AlN (hexagonal, P63mc) with 2.78% Sb occupancy on the N site (1.3×10²¹ cm⁻³), periodic array of neutral dopants, at the undoped r2SCAN lattice, no spin-orbit coupling / HSE06 on r²SCAN geometries (remark: not checked against measurements) / calculated mean energy of the second-lowest impurity band in the gap above the valence band edge 2.00 eV / calculated bottom of impurity band 2 in the band gap, counted from lowest, above the valence-band edge 1.78 eV / calculated E<sub>top</sub>(second-lowest impurity band, in gap) − E<sub>VBM</sub> 2.24 eV / occupation of the second-lowest in-gap impurity band 100 % / Sb site projection of the second-lowest in-gap defect band 50 % / share on Sb's neighbours of the second-lowest impurity band in the gap 12 %